First-principles data

Tc3Sn (Pmmn)
functional: DFT (r2SCAN)
remark: the magnetic order is undecided
net magnetic moment μ: 0.00 μB per atom